- rhodium thermal ALD on the Rh(111) surface by alternating RhH(CO)4 and O2 pulses, doses: 10 Pa for 2 s then 100 Pa for 10 s, with 5 s purges: a mean-field microkinetic model on r²SCAN+rVV10//rev-vdW-DF2 (worse than guessing on published processes) (remark: this model missed its lab check; the model has no sink for the precursor's carbon, so any that stays limits growth; no sign that the precursor is stable; the slab's lower magnetic state isn't used) maximum deposition temperature within the ALD window, scanned from 50 to 400 °C 100 °C
- thermal Ir ALD on Ir(111) using (MeCp)Ir(COD) followed by O2 and then H2, doses: 10 Pa for 2 s then 100 Pa for 10 s then 100 Pa for 10 s, with 5 s purges, cod: 1,5-cyclooctadiene: a mean-field microkinetic model on optB88-vdW//rev-vdW-DF2 (worse than guessing on published processes) (remark: this model missed its lab check; the model has no sink for the precursor's carbon, so any that stays limits growth; no sign that the precursor is stable; near this end, the outcome rests on a by-product's vapour pressure, which is very unsure; near this end, etching may be this functional's error) maximum deposition temperature within the ALD window, scanned from 50 to 400 °C 375 °C
- MoCp2H2/H2O thermal ALD process for Mo on Mo(321), doses: 10 Pa for 2 s then 100 Pa for 10 s, with 5 s purges: a mean-field microkinetic model on rev-vdW-DF2 (worse than guessing on published processes) (remark: this model missed its lab check; every site acts as a step edge in the model; the precursor already loosens a ligand as it lands; the model has no sink for the precursor's carbon, so any that stays limits growth; no sign that the precursor is stable; saturation is unsure, as dense layers rebuild the surface; rests on which adsorbates are assumed to crowd each other; the precursor may go on decomposing, so the real window may end far lower; the film may be impure) maximum deposition temperature within the ALD window, scanned from 50 to 400 °C 400 °C
- thermal ALD of Ru on Ru(0001) from Ru(PhEt)(chd), then O3, then H2, doses: 10 Pa for 2 s then 100 Pa for 10 s then 100 Pa for 10 s, with 5 s purges, PhEt: ethylbenzene, chd: 1,3-cyclohexadiene: a mean-field microkinetic model on rev-vdW-DF2 (worse than guessing on published processes) (remark: this model missed its lab check; the model has no sink for the precursor's carbon, so any that stays limits growth; no sign that the precursor is stable; rests on which adsorbates are assumed to crowd each other; the precursor may go on decomposing, so the real window may end far lower; the film may be impure) maximum deposition temperature within the ALD window, scanned from 50 to 400 °C 400 °C